We ran HSE06-D3(BJ) on r2SCAN+rVV10 geometries on the HfSSe/SnS₂ heterobilayer (HfSSe on top, ordered S-Hf-Se from the bottom) at the midpoint between the AbC AcB and AbC BaC stackings (sites labeled bottom to top, uppercase for anions and lowercase for cations, strained to the same lattice parameter) (remark: not checked against measurements; sensitive to the layer spacing, which this method didn't relax) and found that its energy measured from that of the AbC AcB stacking sequence is 13.84 meV per unit cell. When an antiparallel bilayer of CdI2-type ZnCl2 on PtS2 midway between AbC AcB and AbC BaC stacking (sites lettered from the bottom, anions in capitals, strained to a common lattice) is calculated with DFT (LDA) (remark: not checked against measurements), the energy measured from that of the AbC AcB stacking sequence is 11.93 meV per unit cell, the d_int (distance between the layers' facing atomic planes) is 3.067 Å and the change in electrostatic potential from the bottom vacuum to the top vacuum is 172.8 mV.